Simulation summary

Task: estimate the r2SCAN meta-GGA result for interstitial H near the interface of Si3N4 on GaN(1-100) (4.6 Å into the amorphous Si3N4 from interface 2, bonded to 1 N at charge +1, bonded to 1 Si at charge -1) (remark: one site in one model; the same calculation in HSE06 missed its lab check).
Answer: disproportionation energy U_eff for 2 D^q → D^(q+1) + D^(q−1), q = 0 -4.22 eV

Task: estimate the r2SCAN meta-GGA result for substitutional Ti on the Sc site at the Al3Sc(111)/Ru(0001) coincidence interface (one solute atom per 0.87 nm², matched at 3:13 surface cells, rotated by 16.1°, Ru strained by 2.7% and 2.7%) (remark: this method missed its lab check; an idealized interface, with no sites tried inside the Ru; the conductor would break within itself first).
Answer: change in ideal work of separation per segregant atom, Rice-Wang thermodynamic model, segregant on the Ru fracture surface (negative if embrittling) 1.79 eV and areal change in interface separation energy caused by the solute, solute left on the Ru surface 0.33 J m-2

Task: estimate the harmonic transition-state theory on rev-vdW-DF2 result for the reaction AlH3Cl* + NiCl* → AlH2Cl* + NiHCl* on Al-terminated NiAl(100) (remark: this method missed its lab check on barriers).
Answer: log10 of the forward rate constant in s⁻¹ at 200 °C, per site at unit coverages 8.6, log10 of the forward rate constant in s⁻¹ at 300 °C, per site at unit coverages 9.5, log10 of the forward rate constant in s⁻¹ at 400 °C, per site at unit coverages 10.0 and log10 of the backward rate constant in site⁻¹ s⁻¹ at 300 °C and unit coverages 7.7

Q: What does HSE06 hybrid DFT give for the Ga-Sc pair (Ga_Si–Sc_Si) in 4H-SiC (4H polytype, charge -1, spin 1/2, on the hexagonal site of Si and the quasi-cubic site of Si, about Cs symmetry, nucleus: Si with 4 C at 1.83 to 1.88 Å, 1.83 Å from the atom with the most spin, mean of 2 alike)?
A: The local spin population from Voronoi analysis is 0.003 electrons, the atomic s spin population ρ_s (PAW sphere) is -0.003 electrons, the atomic p spin population ρ_p (PAW sphere) is -0.007 electrons and the N_d↑ − N_d↓ in the atom's PAW sphere is 0.010 electrons.

Task: estimate the PBE0-D3(BJ)/SMD//B3LYP-D4 with no outer waters result for [Co(H2O)6]³⁺ + C3H3N2⁻ ⇌ [Co(C3H4N2)(OH)(H2O)4]²⁺ + H2O in water (ligand, in any protonation state: imidazole) (remark: the same calculation in ωB97M-V/SMD missed its lab check; the method's mean absolute error on like measurements is 10.0 log units).
Answer: base-10 logarithm of the binding constant K at 25 °C 33.8

Q: What does r2SCAN on r2SCAN+rVV10 geometries give for an O atom (bonded to C and Si, and to Zr of the surface; accepting an H bond from O; one of 3 alike) of intact adsorbed Si(nPr)(OMe)3 on hydroxylated monoclinic ZrO2(-111), with 4.5 bridging OH per nm² (coverage 0.75 per nm²) (remark: a bond of the surface opens)?
A: The Bader atomic charge q(O) in the electronic ground state is -1.38 e, the Bader charge on core-ionised O, counting the hole's positive charge is -0.81 e, the Bader electron gain ΔN of the adsorbate in response to core ionization (overestimates the transferred charge) is 0.15 and the initial-state ΔBE(O 1s) range across like atoms (max − min) is 0.21 eV.

Q: What does TASK give for Au on Si's site near the interface of pseudomorphic Si0.75Ge0.25 on Si(001) (2.1 Å into the Si0.75Ge0.25 from interface 1, at a site bonded to 4 Si) (remark: one site in one model; shallow levels aren't counted)?
A: The stable defect charge at E_F − E_V = 0, with E_V that of Si0.75Ge0.25 is 0.00 e and the q (E_F at Si0.75Ge0.25 CBM) is -1 e.

Q: What does r2SCAN meta-GGA give for a Mo substitutional on Ru (Mo_Ru) in Ru2Al3 (space group I4/mmm, #139) (remark: not checked against measurements)?
A: The defect formation energy of dissolved Mo, chemical potentials fixed by bulk Mo and bulk Ru is 2.06 eV.

Q: What does vdW-DF2 give for SiMe3Cl adsorbed on bare tetragonal W2N(001), of the β-Mo2N type (coverage 0.68 per nm², intact) (remark: the same calculation in r2SCAN+rVV10 missed its lab check; the surface is metastable, as it has a lower form; at best metastable, as a reacted form is lower in r2SCAN+rVV10)?
A: The ΔE_ads (negative means binding) is -0.67 eV.

Task: estimate the HSE06-D3(BJ)//r2SCAN+rVV10 result for the etch step (*N)(*O)2Si(NH2) + HF(g) + HF(g) → (*N)(*O)2SiF + HF(g) + NH3(g) (HF replacing NH2, with a second HF as the proton's relay) on amorphous Si2N2O with 1.7 NH2, 3.4 OH and 3.4 NH per nm² (at the Si that starts bonded to O at 1.63, O at 1.64, N at 1.71 and N at 1.72 Å, whose 1.71 Å bond breaks, 1.18 nm² cell) (remark: r2SCAN+rVV10 missed its lab check on barriers; a higher saddle may lie on the way; its edge-sharing tetrahedra may be unusually reactive; one patch of a glass that a learned potential made; one site of one small amorphous model; the saddle covers only a later part of the step; the surface is metastable, as it has a lower form).
Answer: activation barrier relative to the adsorbed reactants 0.44 eV, saddle-point energy relative to the separated-reactant asymptote -1.19 eV and overall E_a (max. rise from any state to a later one, incl. desorption) 1.08 eV

Q: What does r2SCAN meta-GGA give for an O atom (bonded to 2 In and 2 Zn; 3.00 Å from the defect) at interstitial H (charge +1; as a hydroxyl; nearest metals Ga at 2.5 Å, Zn at 2.5 Å, Zn at 2.6 Å, In at 2.8 Å and Ga at 3.0 Å) in non-crystalline In–Ga–Zn oxide with [In]:[Ga]:[Zn] = 1:2:1 (remark: not checked against measurements; a learned potential made the glass; without the cell's charged background, about 0.2 eV higher per unit of positive charge; with the core hole its sign may differ)?
A: The O 1s binding energy shift in the initial-state approximation, relative to the O mean in the pristine film is 0.41 eV and the initial-state O 1s core-level binding energy shift relative to the same atom in the defect-free structure is 0.05 eV.

Task: estimate the r2SCAN+rVV10 result for the etch step (*N)2ZrF2 + HF(g) → (*N)ZrF3 + *NH (HF breaking the Zr-N back bond; once the site has reacted with 1 HF; Zr in place of the reacting Si atom; the site also has a dative bond to *NH; the site also has a dative bond to *NH2) on NH2/NH-terminated β-Si3N4(0001) (6.0 NH2/nm², 6.0 NH/nm²) (1.50 nm² cell) (remark: the saddle covers only a later part of the step; the saddle may be that of another motion).
Answer: transition-state shift in the cell's outward dipole moment, referenced to the surface before the step -0.26 e Å

Q: What does DFT (PBEsol) give for the band of the twist of CH2 bonded to C and three Ru (one mode per cell) at the reacting site after the step ZnEt2 → ZnEt* + Et* on clean Ru(0001) surface (1.0 nm² cell) (remark: such values missed their lab check in r2SCAN+rVV10; the product may have lower forms)?
A: The wave number (harmonic) is 1380 cm⁻¹.

Task: estimate the r2SCAN meta-GGA result for CoSi (space group P213, #198) (B20 structure, in shear on (001) along [100], other stresses relaxed).
Answer: minimum optical phonon frequency at Γ (17.5% shear strain, imaginary shown as negative) 4.34 THz

Q: What does DFT (PBEsol) give for the band of the antisymmetric C-H stretch of CH3 bonded to O (the lower in wavenumber of 2 such; one mode per cell) at the reacting site after the step O-H* + O-Hf(OMe)3* → (O)2Hf(OMe)2* + MeOH (earlier: Hf(OMe)4 monomer binds at O-H and loses OMe as MeOH) on amorphous SiO2 with 4.1 OH per nm² (1.5 nm² cell) (remark: one small patch, and a learned potential made the glass; the product may have lower forms)?
A: The bond length averaged over the stretching bonds is 1.111 Å.

Q: What does r2SCAN+rVV10//rev-vdW-DF2 give for the reaction Ir(CH2CHCH2)3* → Ir(CH2CHCH2)2(CH2CCH2)* + H* on Ir(111) precovered with 3.1 CH2CHCH2 per nm² (1.61 nm² cell) (remark: the same calculation in rev-vdW-DF2 missed its lab check on clean surfaces' barriers)?
A: The E_a from the adsorbed reactant is 0.66 eV.

Task: estimate the r2SCAN ΔSCF on r2SCAN+rVV10 geometries result for a C atom (bonded to 3 H and B, and to Ti of the surface; one of 2 alike) of intact adsorbed BMe3 on clean TiN(100) surface (coverage 0.86 per nm²) (remark: its lab check passed, but had no case like this; the hole is probably overscreened in this small cell).
Answer: BE(C 1s) relative to the Fermi edge with single-line experimental calibration 284.66 eV

Q: What does PBEsol at r2SCAN's lattice give for the Ti-H pair (Ti_Mg–H_i) in rocksalt MgO (charge 0, C3v symmetry, local vibrational mode: the highest of 2, mainly a stretch of Ti-H)?
A: The wave number within the harmonic approximation is 2013 cm⁻¹.

Q: What does G0W0@ωB97X-D3(BJ)//ωB97X-D3(BJ) give for gaseous BCl(PH3) (name: chloro(phosphine)boron) (remark: not checked against measurements; a ground state's spin is unsure)?
A: The electron binding energy of occupied level 6, numbered downward from the highest with degenerate levels taken together is 20.8 eV and the electron binding energy of occupied level 7, numbered downward from the highest with degenerate levels taken together is 26.8 eV.

Q: What does rev-vdW-DF2 give for an ordered monolayer of the phosphonic acid C8H19O3P (R-PO(OH)2 → RPO3H* + ½ H2, R = octyl) on bare Nb(110) surface (3.72 molecules per nm², 2 per cell) (remark: this kind of calculation missed its lab check)?
A: The ML thickness (top atom of uncoated substrate to top atom of film, leaving out H) is 10.2 Å.

Task: estimate the r2SCAN on r2SCAN+rVV10 geometries result for the reaction P-O + HBr → P-Br + H-O of one molecule with one P-O bond in phosphosilicate glass with one P to eight Si (modelled as Si32P4O74) (at one 1.58 Å bond picked for a low transition state and for a low product, with the attacked P bonded to 4 O, and the leaving O to 1 P and 1 Si at an angle of 143° to the bond) (remark: the same calculation in r2SCAN+rVV10 missed its lab check on reaction energies; the glass is a bond-switching model).
Answer: energy change on reaction, starting from the free gas and the gas-free glass (negative when favoured) 0.18 eV

Q: What does HSE06 hybrid DFT give for a Ga vacancy with added 3 H near the interface of amorphous Al2O3 on β-Ga2O3(-201) (2.3 Å into the β-Ga2O3 from interface 1) (remark: one site in one model; not checked against measurements)?
A: The binding energy (positive if bound) relative to 3 free H atoms (Fermi level at mid-gap of β-Ga2O3) is 14.98 eV and the binding energy (positive if bound) relative to 3 free H atoms (Fermi level at the CBM of β-Ga2O3) is 8.81 eV.

Task: estimate the HSE06 hybrid DFT result for the Fe-Sn pair (Fe_Ga–Sn_Ga) in monoclinic Ga2O3 (charge +1, spin 5/2, on the Ga site with 6 O at a mean 2.00 Å and the Ga site with 6 O at a mean 2.00 Å, about C1 symmetry, nucleus: O with 2 Ga at 1.84 to 1.94 Å and 1 Fe at 1.96 Å, 1.96 Å from the atom with the most spin).
Answer: ¹⁷O A_iso -13.1 MHz, anisotropic ¹⁷O hyperfine coupling constant b (A∥ = a + 2b) -2.53 MHz, electric quadrupole interaction constant eQV_zz/h of O-17 4.50 MHz, asymmetry of the EFG tensor 0.61, local spin population from Voronoi analysis 0.137 electrons and atomic s spin population ρ_s (PAW sphere) 0.008 electrons

Task: estimate the HSE06 + transition-state theory with r2SCAN prefactors result for an interstitial N2 molecule in amorphous In-Ga-Zn oxide (In:Ga:Zn = 2:1:2) (mean over sites beside voids) (remark: a learned potential made the glass; not checked against measurements; a lower hop is often missed; one hop doesn't show how mobile it is).
Answer: log10 rate of the lowest-barrier N2 diffusion hop, in s⁻¹, charge state 0, T = 100 °C -4.1, log10 rate of the lowest-barrier N2 diffusion hop, in s⁻¹, charge state 0, T = 250 °C 0.5 and log10 rate of the lowest-barrier N2 diffusion hop, in s⁻¹, charge state 0, T = 400 °C 3.1

Task: estimate the transition-state theory on r2SCAN+rVV10 with PBEsol's prefactor result for an individual Rh adatom at the Pd(111) B-step with triangular microfacets (remark: this method missed its lab check on barriers; the adatom is metastable, as it's lower once it enters or rearranges the surface; the slab's magnetism may be an artefact; the prefactor is assumed, and may be tenfold off; only a scale, as the barrier is under 3 kT).
Answer: push-out rate per path for descending the step at 100 °C 1.5e+11 s⁻¹, push-out rate per path for descending the step at 250 °C 3.3e+11 s⁻¹ and push-out rate per path for descending the step at 400 °C 5e+11 s⁻¹

Task: estimate the r2SCAN with a full core hole result for an O atom (neighbours Ga at 1.87 Å (which has 5 O), In at 2.10 Å (5 O), In at 2.17 Å (6 O), In at 2.47 Å (6 O)) in amorphous In-Ga-O with In:Ga = 1:2 (defect-free, quenched sample 5, 1 eV broadening, energy scale calibrated to ZnO's measured peak) (remark: such values missed their lab check; a learned potential made the glass).
Answer: rising-edge energy at 0.25 Mb in the O K-edge absorption spectrum 532.05 eV, spectral centroid E_c of the oxygen K-edge absorption in the range 528 to 548 eV 538.73 eV, O K-edge NEXAFS peak position (1st of 3) 533.5 eV, energy of the 2nd of 3 peaks in the O K-edge XANES 539.3 eV and O K-edge photoabsorption peak location (no. 3 of 3) 543.4 eV

Task: estimate the DFT-LDA result for perovskite SrHfO3 with 1 Zn for Hf and 2 Nb for Hf in 8 formula units (lowest arrangement found, stress-free, space group P-1, pseudocubic axes a ≤ b ≤ c) (remark: the same calculation in PBEsol on the r2SCAN+rVV10 structure missed its lab check).
Answer: aa component of the electronic dielectric tensor 4.71, relative permittivity at optical frequencies for E ∥ b 4.68 and high-frequency dielectric constant along c 4.70

Task: estimate the DD-PBE0 on HSE06 geometries result for the Y-vacancy pair (Y_Al–V_O) in corundum (Al2O3) (charge -1, spin 1/2, about C1 symmetry, nucleus: Al with 5 O at 1.88 to 2.07 Å, 2.87 Å from the atom with the most spin).
Answer: e²qQ/h of ²⁷Al -11.7 MHz and local spin population from Voronoi analysis 0.159 electrons

Q: What does optB86b-vdW on r2SCAN geometries give for a Ge substitutional on Nb (Ge_Nb) in NbN (space group P-6m2, #187) (remark: not checked against measurements)?
A: The defect formation energy of dissolved Ge, chemical potentials fixed by bulk Ge and bulk Nb is 4.46 eV.

Q: What does HSE06 on r2SCAN+rVV10 geometries give for antipolar orthorhombic (Pbca) HfO2 with Nd on 6.25% of the cation sites and compensating vacancies on 1.56% of the O sites (clamped to the polar phase's (111) plane at 0% biaxial strain, in its own lowest orientation, one quasi-random Hf30Nd2O63 cell) (remark: not checked against measurements)?
A: The relative energy with respect to the ferroelectric Pca2_1 film is -6.8 meV per formula unit.

Task: estimate the transition-state theory with Eckart tunneling on PW6B95-D3(BJ)//ωB97X-D3(BJ) result for the gas-phase protolysis SiCl2(CH3)(N(CH3)2) + HCl → SiCl3N(CH3)2 + CH4 (remark: the same calculation in ωB97M-V missed its lab check on rates).
Answer: log10 of the high-pressure-limit rate constant (cm³ molecule⁻¹ s⁻¹) at 100 °C -39.9, log10 of the high-pressure-limit rate constant (cm³ molecule⁻¹ s⁻¹) at 200 °C -34.4, log10 of the high-pressure-limit rate constant (cm³ molecule⁻¹ s⁻¹) at 300 °C -30.8 and log10 of the high-pressure-limit rate constant (cm³ molecule⁻¹ s⁻¹) at 400 °C -28.3

Q: What does rev-vdW-DF2 give for the O in-diffusion saddle point for the mixed Al–Ru termination of RuAl(110) (the most weakly bound atom of an adsorbed layer of 10.5 O atoms/nm² (8 per cell), with the others left on the surface, between its most stable site up to 2.15 Å deep and that 2.15 to 4.3 Å deep)?
A: The signed vertical distance of O above the clean slab's top atoms is -1.90 Å, the O–Al nearest-neighbour distance is 1.80 Å, the O–Ru nearest-neighbour distance is 2.02 Å, the distance from O to its nearest O neighbor in the adlayer is 3.75 Å and the Bader net atomic charge Q(O) is -1.32 e.